Computed values

Sn2TiSiO8 (Pm)
functional: MACE-MPA-0 (machine-learned potential)
remark: doubtful: the cell and its end members may not have kept one structure
mixing energy relative to SnSiO4 and SnTiO4 in the Pmn21 structure: 6.210 meV per atom